Relaxed structures from a DFT study of interstitial B at the 30° Shockley partial in C (Fd-3m)

They can include metastable forms and reference structures, such as a clean host or a free molecule. Learned potentials proposed many of the starting structures, and made any amorphous part.

The defect in the dipole's cell (BC576, charge -2, net moment 1 μB), relaxed in r2SCAN:
577
Lattice="13.4648 -12.3769 0.6472 12.7765 12.3769 -0.4994 0 0 10.0687" pbc="T T T"
C 7.85 5.923 -0.189
C 10.81 3.854 -0.061
C 16.62 4.379 -0.065
C 12.25 5.914 -0.06
C 16.608 5.91 -0.081
C 9.318 6.444 -0.132
C 13.706 6.423 -0.052
C 18.053 6.428 -0.121
C 9.324 8.008 -0.124
C 10.803 8.502 -0.065
C 9.402 1.783 -0.024
C 13.775 1.8 0.018
C 10.847 2.312 -0.017
C 15.211 2.318 0
C 15.18 3.859 -0.037
C 12.264 4.371 -0.046
C 13.712 7.964 -0.042
C 15.165 8.47 -0.046
C 10.839 10.045 -0.023
C 15.19 10.01 -0.012
C 12.323 10.555 0.015
C 8.116 -0.293 0.135
C 12.397 -0.26 0.09
C 9.508 0.238 0.078
C 13.83 0.256 0.073
C 8.14 -1.854 0.209
C 16.83 -1.792 0.182
C 18.369 -4.369 0.306
C 6.733 -3.942 0.316
C 6.732 -2.456 0.305
C 5.277 -4.432 0.377
C 19.836 -3.837 0.372
C 19.824 -2.274 0.363
C 3.85 -1.861 0.466
C 21.324 -1.787 0.615
C 3.889 -0.283 0.559
C 2.512 0.251 0.621
C 25.891 -0.253 0.75
C 2.636 1.816 0.741
C 24.478 0.286 0.767
C 4.132 2.316 0.803
C 4.162 3.862 0.862
C 21.302 -0.259 0.994
C 21.658 2.392 1.029
C 21.677 3.915 1.028
C 5.642 4.356 0.974
C 7.115 6.442 1.035
C 8.605 3.843 1.133
C 18.782 4.42 1.135
C 18.777 5.935 1.122
C 6.026 -0.438 1.203
C 7.183 1.744 1.154
C 20.214 1.907 1.171
C 8.638 2.295 1.185
C 17.367 2.342 1.23
C 13.001 3.856 1.226
C 17.346 3.879 1.19
C 10.067 4.368 1.17
C 14.447 4.37 1.22
C 10.056 5.918 1.153
C 14.434 5.909 1.206
C 11.519 6.43 1.188
C 15.882 6.421 1.19
C 11.527 7.976 1.201
C 15.884 7.953 1.195
C 12.993 8.483 1.224
C 14.568 -0.256 1.347
C 11.657 0.253 1.338
C 15.99 0.264 1.33
C 11.593 1.796 1.269
C 15.941 1.81 1.268
C 13.035 2.314 1.264
C 13.027 10.027 1.264
C 14.488 10.538 1.272
C 11.779 -10.518 1.38
C 13.228 -10.02 1.392
C 13.25 -8.475 1.432
C 14.707 -7.97 1.449
C 13.231 -3.857 1.446
C 13.195 -2.317 1.414
C 10.286 -1.814 1.422
C 14.635 -1.801 1.407
C 10.226 -0.271 1.364
C 18.833 -0.217 1.377
C 7.346 0.202 1.352
C 10.355 -7.952 1.478
C 10.353 -6.422 1.488
C 14.714 -6.427 1.467
C 11.801 -5.906 1.466
C 16.173 -5.92 1.497
C 11.786 -4.372 1.457
C 16.161 -4.374 1.489
C 8.883 -3.88 1.502
C 17.619 -3.857 1.527
C 8.859 -2.344 1.468
C 17.581 -2.31 1.487
C 19.027 -1.764 1.523
C 19.113 -6.456 1.615
C 7.452 -5.929 1.573
C 7.446 -4.414 1.564
C 6.007 -1.91 1.552
C 20.127 0.419 1.611
C 20.585 -4.373 1.673
C 4.554 -3.919 1.66
C 4.569 -2.395 1.672
C 22.071 -3.877 1.777
C 22.098 -2.343 1.827
C 4.739 0.211 1.793
C 23.598 -1.813 1.885
C 1.787 -0.27 1.858
C 0.372 0.261 1.89
C 23.719 -0.246 1.983
C 22.33 0.294 2.03
C 4.866 1.763 2.058
C 22.382 1.859 2.201
C 6.385 2.245 2.301
C 6.383 3.82 2.282
C 20.958 4.428 2.309
C 7.851 5.912 2.33
C 19.495 2.451 2.402
C 19.499 3.938 2.379
C 7.856 4.352 2.351
C 16.608 5.913 2.44
C 9.324 6.425 2.392
C 18.054 6.431 2.401
C 9.332 7.968 2.401
C 9.393 1.782 2.496
C 13.776 1.801 2.539
C 18.084 1.846 2.493
C 10.844 2.31 2.502
C 15.211 2.319 2.521
C 10.809 3.854 2.457
C 15.18 3.859 2.484
C 12.263 4.37 2.472
C 16.621 4.38 2.456
C 12.25 5.914 2.458
C 13.706 6.424 2.466
C 13.712 7.966 2.477
C 10.805 8.49 2.457
C 15.169 8.473 2.471
C 10.84 10.037 2.502
C 15.199 10.015 2.504
C 12.315 10.549 2.536
C 13.926 -10.546 2.631
C 12.402 -0.26 2.609
C 16.706 -0.248 2.619
C 9.468 0.24 2.609
C 13.832 0.257 2.594
C 18.087 0.277 2.581
C 11.05 -10.012 2.669
C 15.393 -10.036 2.656
C 11.071 -8.474 2.712
C 15.427 -8.492 2.706
C 12.522 -7.964 2.702
C 12.527 -6.425 2.718
C 13.979 -5.914 2.721
C 9.614 -4.385 2.749
C 13.966 -4.374 2.714
C 11.053 -3.863 2.715
C 15.416 -3.861 2.725
C 11.022 -2.324 2.683
C 15.378 -2.319 2.691
C 8.117 -1.835 2.731
C 12.457 -1.804 2.661
C 16.819 -1.797 2.701
C 8.024 -0.301 2.663
C 16.898 -7.991 2.754
C 8.18 -6.434 2.809
C 16.908 -6.44 2.773
C 9.626 -5.915 2.76
C 18.376 -5.931 2.837
C 18.371 -4.37 2.82
C 6.713 -3.898 2.84
C 6.699 -2.354 2.828
C 5.273 -4.421 2.899
C 19.846 -3.843 2.882
C 19.844 -2.272 2.861
C 3.882 -1.861 2.982
C 21.395 -1.788 3.06
C 3.988 -0.303 3.064
C 2.549 0.244 3.12
C 21.613 -0.214 3.245
C 20.256 0.419 3.192
C 25.862 -0.259 3.269
C 24.441 0.267 3.298
C 2.642 1.809 3.253
C 4.135 2.306 3.315
C 4.163 3.856 3.376
C 21.68 2.384 3.513
C 21.686 3.908 3.534
C 5.642 4.352 3.489
C 20.253 1.893 3.573
C 18.781 5.926 3.647
C 7.113 6.436 3.55
C 7.161 1.736 3.681
C 8.631 2.289 3.705
C 8.601 3.839 3.653
C 13.001 3.856 3.745
C 17.352 3.873 3.713
C 10.066 4.364 3.692
C 14.447 4.37 3.738
C 18.79 4.404 3.661
C 10.056 5.911 3.675
C 14.433 5.908 3.724
C 11.519 6.428 3.709
C 15.881 6.419 3.708
C 11.527 7.976 3.722
C 15.882 7.951 3.714
C 12.992 8.484 3.743
C 18.967 -0.223 3.801
C 11.66 0.253 3.849
C 11.594 1.797 3.786
C 15.947 1.807 3.792
C 13.036 2.314 3.782
C 17.376 2.333 3.753
C 13.023 10.028 3.782
C 14.487 10.538 3.787
C 11.746 -10.542 3.9
C 13.205 -10.027 3.904
C 13.238 -8.484 3.948
C 13.195 -2.318 3.932
C 10.287 -1.814 3.934
C 14.634 -1.803 3.927
C 10.233 -0.269 3.872
C 14.57 -0.258 3.875
C 7.271 0.201 3.937
C 15.996 0.26 3.858
C 10.351 -7.959 3.993
C 14.7 -7.975 3.965
C 10.352 -6.427 4.004
C 14.709 -6.431 3.984
C 11.798 -5.912 3.982
C 16.171 -5.923 4.013
C 11.785 -4.375 3.974
C 16.161 -4.375 4.004
C 8.884 -3.882 4.013
C 13.229 -3.86 3.963
C 17.622 -3.858 4.04
C 8.86 -2.345 3.98
C 17.594 -2.306 3.993
C 19.064 -1.769 4.019
C 19.111 -6.462 4.13
C 7.455 -5.938 4.081
C 7.448 -4.418 4.071
C 20.58 -4.383 4.187
C 4.549 -3.922 4.183
C 4.559 -2.402 4.209
C 5.981 -1.906 4.162
C 22.066 -3.886 4.28
C 22.083 -2.355 4.307
C 23.587 -1.817 4.414
C 1.785 -0.271 4.365
C 4.661 0.217 4.374
C 0.357 0.26 4.4
C 5.971 -0.435 4.523
C 23.689 -0.255 4.539
C 22.256 0.255 4.535
C 4.846 1.773 4.585
C 22.358 1.822 4.722
C 6.378 2.257 4.822
C 6.38 3.824 4.801
C 20.968 4.404 4.825
C 7.85 5.915 4.849
C 19.562 2.315 4.912
C 19.532 3.873 4.894
C 7.854 4.354 4.869
C 9.32 6.431 4.911
C 18.054 6.426 4.917
C 9.325 7.982 4.918
C 9.402 1.784 5.011
C 18.134 1.813 5.003
C 10.847 2.312 5.019
C 15.214 2.316 5.038
C 10.81 3.854 4.976
C 15.182 3.857 5.001
C 12.264 4.37 4.99
C 16.623 4.376 4.973
C 12.25 5.913 4.977
C 16.609 5.909 4.957
C 13.706 6.423 4.984
C 13.711 7.964 4.994
C 10.799 8.497 4.979
C 15.164 8.47 4.989
C 10.827 10.047 5.026
C 15.188 10.01 5.022
C 13.912 -10.55 5.143
C 12.398 -0.261 5.128
C 16.779 -0.254 5.119
C 9.507 0.238 5.113
C 13.832 0.255 5.113
C 18.233 0.277 5.078
C 13.777 1.799 5.056
C 12.31 10.554 5.058
C 11.033 -10.028 5.19
C 15.388 -10.039 5.168
C 11.063 -8.482 5.23
C 15.423 -8.496 5.22
C 12.517 -7.969 5.219
C 12.524 -6.428 5.235
C 13.978 -5.916 5.238
C 13.967 -4.374 5.23
C 11.052 -3.864 5.232
C 15.419 -3.861 5.241
C 11.02 -2.324 5.2
C 15.387 -2.316 5.204
C 8.14 -1.853 5.243
C 12.455 -1.804 5.179
C 16.837 -1.797 5.21
C 8.116 -0.292 5.17
C 16.896 -7.996 5.269
C 8.181 -6.442 5.323
C 16.904 -6.446 5.288
C 9.625 -5.919 5.276
C 9.612 -4.386 5.265
C 18.363 -4.386 5.335
C 6.732 -2.455 5.34
C 18.37 -5.939 5.352
C 5.277 -4.432 5.414
C 6.732 -3.941 5.351
C 19.824 -3.866 5.396
C 19.816 -2.32 5.358
C 21.279 -0.382 5.408
C 3.848 -1.861 5.499
C 21.309 -1.819 5.475
C 3.887 -0.283 5.587
C 2.51 0.25 5.648
C 25.854 -0.256 5.798
C 24.41 0.281 5.837
C 2.634 1.815 5.771
C 4.131 2.315 5.835
C 4.16 3.86 5.895
C 5.641 4.355 6.008
C 21.697 2.344 6.051
C 21.69 3.895 6.057
C 7.112 6.441 6.07
C 6.025 -0.437 6.235
C 7.183 1.745 6.188
C 20.291 1.815 6.178
C 8.637 2.296 6.221
C 8.605 3.844 6.17
C 17.359 3.865 6.221
C 10.066 4.369 6.209
C 18.797 4.391 6.164
C 10.054 5.92 6.193
C 14.434 5.908 6.241
C 18.784 5.92 6.153
C 11.518 6.431 6.226
C 15.883 6.42 6.224
C 11.525 7.978 6.239
C 15.885 7.953 6.229
C 20.388 0.266 6.347
C 11.593 1.796 6.305
C 15.96 1.803 6.3
C 13.036 2.313 6.299
C 17.391 2.324 6.26
C 13.001 3.856 6.262
C 14.449 4.369 6.255
C 12.992 8.484 6.259
C 13.027 10.026 6.298
C 14.49 10.538 6.304
C 11.738 -10.533 6.425
C 13.205 -10.026 6.421
C 13.199 -2.317 6.448
C 14.643 -1.802 6.441
C 10.226 -0.271 6.399
C 14.587 -0.259 6.382
C 18.95 -0.242 6.379
C 7.346 0.203 6.386
C 11.657 0.252 6.373
C 16.027 0.26 6.363
C 13.239 -8.482 6.465
C 10.354 -7.961 6.513
C 14.701 -7.975 6.48
C 10.352 -6.427 6.52
C 14.71 -6.431 6.5
C 11.8 -5.911 6.499
C 16.171 -5.924 6.53
C 11.786 -4.374 6.489
C 16.16 -4.377 6.521
C 8.883 -3.881 6.534
C 13.232 -3.858 6.479
C 8.859 -2.344 6.502
C 17.587 -2.315 6.509
C 10.286 -1.814 6.456
C 19.035 -1.789 6.53
C 19.11 -6.459 6.649
C 7.454 -5.934 6.6
C 7.447 -4.416 6.594
C 17.617 -3.863 6.556
C 6.006 -1.909 6.585
C 20.574 -4.377 6.704
C 4.554 -3.918 6.694
C 4.57 -2.394 6.705
C 22.053 -3.863 6.798
C 22.052 -2.322 6.802
C 4.739 0.212 6.825
C 23.556 -1.788 6.933
C 1.797 -0.27 6.881
C 0.391 0.263 6.914
C 23.691 -0.221 7.107
C 4.867 1.764 7.09
C 22.399 1.93 7.311
C 6.385 2.247 7.335
C 6.383 3.823 7.317
C 20.96 4.435 7.333
C 19.532 2.374 7.429
C 19.519 3.9 7.402
C 7.855 4.356 7.387
C 7.85 5.921 7.367
C 9.317 6.443 7.43
C 18.057 6.426 7.43
C 9.318 8.007 7.434
C 9.393 1.782 7.531
C 18.119 1.824 7.519
C 10.844 2.31 7.537
C 10.808 3.854 7.493
C 15.184 3.856 7.515
C 12.263 4.37 7.506
C 16.627 4.374 7.486
C 12.25 5.914 7.492
C 16.611 5.909 7.471
C 13.707 6.424 7.5
C 13.714 7.966 7.51
C 10.798 8.504 7.49
C 15.17 8.474 7.504
C 10.826 10.049 7.532
C 15.202 10.016 7.536
C 12.406 -0.26 7.641
C 16.765 -0.25 7.646
C 21.054 -0.156 7.621
C 9.467 0.24 7.643
C 13.841 0.256 7.624
C 18.193 0.276 7.614
C 13.781 1.799 7.57
C 15.219 2.315 7.551
C 12.325 10.553 7.566
C 13.932 -10.543 7.657
C 11.066 -9.98 7.732
C 15.396 -10.033 7.682
C 15.428 -8.49 7.738
C 12.529 -7.952 7.738
C 13.969 -4.37 7.747
C 11.055 -3.862 7.748
C 11.024 -2.323 7.716
C 15.389 -2.315 7.723
C 12.459 -1.803 7.694
C 16.838 -1.795 7.731
C 8.024 -0.301 7.697
C 22.422 0.463 7.664
C 11.082 -8.455 7.755
C 16.899 -7.99 7.787
C 8.178 -6.432 7.83
C 12.531 -6.418 7.752
C 16.907 -6.44 7.807
C 9.627 -5.914 7.791
C 13.983 -5.909 7.755
C 9.615 -4.385 7.78
C 15.421 -3.858 7.759
C 8.117 -1.835 7.764
C 18.373 -5.931 7.871
C 5.275 -4.424 7.93
C 18.365 -4.374 7.854
C 6.714 -3.899 7.871
C 19.827 -3.844 7.913
C 6.699 -2.354 7.86
C 19.803 -2.288 7.867
C 21.246 -1.726 7.927
C 3.884 -1.86 8.014
C 3.994 -0.302 8.095
C 2.56 0.247 8.151
C 25.931 -0.257 8.295
C 24.569 0.274 8.331
C 2.648 1.812 8.284
C 4.138 2.309 8.348
C 4.165 3.86 8.41
C 21.66 2.496 8.539
C 5.644 4.357 8.524
C 21.674 3.965 8.57
C 7.115 6.452 8.586
C 7.161 1.737 8.715
C 20.245 1.934 8.667
C 8.631 2.29 8.739
C 8.601 3.841 8.687
C 17.354 3.869 8.74
C 10.065 4.368 8.725
C 18.792 4.398 8.685
C 10.053 5.92 8.706
C 18.783 5.923 8.671
C 11.518 6.432 8.74
C 15.882 6.419 8.74
C 15.883 7.951 8.747
C 20.313 0.418 8.799
C 11.595 1.796 8.818
C 15.952 1.806 8.819
C 13.037 2.314 8.813
C 17.382 2.33 8.779
C 13.002 3.856 8.777
C 14.449 4.369 8.77
C 14.434 5.908 8.756
C 11.525 7.979 8.751
C 12.994 8.484 8.775
C 13.03 10.027 8.812
C 14.495 10.539 8.82
C 11.808 -10.507 8.942
C 13.239 -10.01 8.932
C 10.233 -0.27 8.905
C 14.578 -0.257 8.9
C 18.942 -0.206 8.925
C 11.661 0.252 8.881
C 16.01 0.261 8.882
C 13.256 -8.467 8.983
C 14.71 -7.965 8.998
C 10.36 -7.932 9.033
C 10.358 -6.413 9.039
C 14.716 -6.423 9.018
C 11.804 -5.9 9.017
C 16.175 -5.917 9.048
C 11.788 -4.368 9.007
C 16.164 -4.37 9.04
C 8.884 -3.882 9.046
C 13.233 -3.854 8.997
C 8.861 -2.345 9.013
C 13.198 -2.316 8.965
C 17.597 -2.301 9.037
C 10.287 -1.814 8.967
C 14.64 -1.8 8.959
C 7.271 0.201 8.971
C 7.454 -5.935 9.111
C 7.447 -4.417 9.102
C 17.624 -3.852 9.078
C 19.062 -1.757 9.068
C 19.113 -6.452 9.165
C 20.576 -4.35 9.221
C 4.55 -3.922 9.215
C 4.56 -2.402 9.242
C 5.982 -1.907 9.196
C 22.579 0.47 9.195
C 22.046 -3.812 9.308
C 22.053 -2.193 9.347
C 23.593 -1.775 9.437
C 1.809 -0.27 9.401
C 4.662 0.218 9.41
C 0.402 0.264 9.431
C 23.809 -0.227 9.531
C 5.971 -0.435 9.559
C 4.846 1.774 9.62
C 21.338 0.171 9.746
B 22.439 1.954 9.739
C 6.381 3.827 9.835
C 6.378 2.259 9.856
C 19.513 3.909 9.937
C 7.855 4.358 9.902
C 20.957 4.436 9.865
C 18.107 1.835 10.044
C 19.523 2.381 9.966
C 18.167 0.287 10.139
C 13.937 -10.542 10.176
C 15.4 -10.034 10.203
C 11.129 -9.944 10.225
C 11.02 -2.322 10.234
C 15.385 -2.314 10.24
C 12.455 -1.803 10.211
C 16.745 -0.246 10.162
C 15.431 -8.49 10.255
C 11.105 -8.44 10.266
C 16.901 -7.99 10.304
C 12.54 -7.935 10.255
C 12.54 -6.409 10.27
C 16.909 -6.439 10.324
C 9.625 -5.911 10.313
C 13.987 -5.903 10.273
C 9.612 -4.382 10.3
C 13.971 -4.367 10.265
C 11.053 -3.86 10.267
C 15.421 -3.856 10.277
C 8.176 -6.426 10.362
C 18.376 -5.929 10.389
